Computed values

Q: What does DFT (r2SCAN) give for hafnium zirconium titanium oxide (Hf2ZrTiO8) (R3m) (6 GPa)?
A: The a is 3.530 Å, the lattice constant c is 34.11 Å, the volumetric mass density is 8.448 g/cm³, the mean nearest-neighbour distance is 2.116 Å, the shortest center-to-vertex distance in the O coordination polyhedron is 2.006 Å and the distance from O to its farthest first-shell neighbor is 2.478 Å.

Task: estimate the SevenNet-l3i5 (machine-learned potential) result for calcium niobium tin oxide (Ca2NbSnO6) (Pmm2).
Answer: frequency of the lowest Γ-point optical mode (negative values denote imaginary frequencies) -49.56 cm^-1